{"formula": "seifertite (SiO2)", "sg": "Pbcn", "xc": "PBEsol", "directionally averaged hole effective mass (harmonic mean) [m₀]": 1.030, "modulus of rigidity (Hill average) [GPa]": 220.5, "Young's modulus (Voigt–Reuss–Hill average) [GPa]": 534.5, "Poisson's ratio (Voigt–Reuss–Hill average)": 0.212, "polycrystalline longitudinal elastic wave velocity vl [km s⁻¹]": 11.83, "experiment": "SiO2 (amorphous): shear modulus 30 GPa (quartz fiber), Young's modulus 70 GPa (bulk), Poisson's ratio 0.17 (glass); SiO2 (quartz, P3121): longitudinal speed of sound 6.04 km/s"}
{"formula": "ordered Sn0.5Ge0.5S2", "sg": "No. 156", "xc": "r2SCAN", "remark": "doubtful", "directionally averaged hole effective mass (harmonic mean) [m₀]": 1.328}
{"formula": "ordered BiBr0.5I0.5Cl2", "case": "two-dimensional crystal", "xc": "GLLB-SC", "directionally averaged hole effective mass (harmonic mean) [m₀]": 3.442}
{"formula": "SnZrGe2O8", "sg": "No. 25", "xc": "PBEsol", "directionally averaged hole effective mass (harmonic mean) [m₀]": 1.623}